Simulation summary

Within r2SCAN on HSE06 geometries, the C–C complex (C_Si–C_i) in diamond cubic Si (charge 0, spin 1, about D2d symmetry, nucleus: Si with 4 Si at 2.35 Å, 3.43 Å from the atom with the most spin, mean of 8 alike) (remark: the isotropic part lacks core polarization) is found to have a ²⁹Si isotropic hyperfine coupling constant of -18.4 MHz and a ²⁹Si anisotropic hyperfine parameter b (with A∥ = a + 2b) of -2.26 MHz.
The O–O complex (O_i–O_i) in 4H-SiC (4H polytype, charge -1, spin 1/2, about C1 symmetry, nucleus: Si with 1 O at 1.81 Å and 4 C at 1.90 to 2.00 Å, 2.0 Å from the atom with the most spin) was studied in PBEsol on HSE06 geometries (remark: this charge is never the stable one; the isotropic part lacks core polarization), where its ²⁹Si isotropic hyperfine coupling constant equals 3.18 MHz and its ²⁹Si anisotropic hyperfine parameter b (with A∥ = a + 2b) equals -2.22 MHz.
Within DD-PBE0 on HSE06 geometries, Fe on Si's site in β-Si3N4 (P63/m) (charge -2, spin 2, about Cs symmetry, nucleus: Si with 4 N at 1.66 to 1.76 Å, 3.14 Å from the atom with the most spin, mean of 2 alike) (remark: the isotropic part lacks core polarization) is found to have a ²⁹Si isotropic hyperfine coupling constant of -3.66 MHz and a ²⁹Si anisotropic hyperfine parameter b (with A∥ = a + 2b) of -0.48 MHz.
A B-for-Si substitution (B_Si) in α-quartz SiO2 (charge 0, spin 1/2, about C1 symmetry, nucleus: Si with 4 O at 1.60 to 1.66 Å, 1.66 Å from the atom with the most spin) was studied in HSE06 (remark: the isotropic part lacks core polarization), where its ²⁹Si isotropic hyperfine coupling constant equals 39.6 MHz and its ²⁹Si anisotropic hyperfine parameter b (with A∥ = a + 2b) equals -0.91 MHz.